DFT results

With DD-r2SCAN, we obtain for lanthanum-site strontium next to hydrogen in an interstitial position in hexagonal lanthanum(III) oxide (global-minimum configuration found for each charge state) (remark: the pair may not be bound; not checked against measurements) a relaxation volume ΔV_rel of the -2 charge state, Fermi energy at the valence band edge of 6.3 Å^3, a relaxation volume in charge state -2 with the Fermi level at the conduction band minimum of 5.3 Å^3, a change in formation energy per unit tensile biaxial strain in the (001) plane for charge state -2 with the Fermi level at the valence band maximum of -159 meV/%, a lowest slope of formation energy vs. tensile strain among defect orientations, uniaxial stress along [100], charge -2, Fermi level at the valence band maximum of -34 meV/% and a max ∂E_form/∂ε for [100] uniaxial stress, tension positive, maximum taken over orientations, charge state q = -2, εF = VBM of -24 meV/%.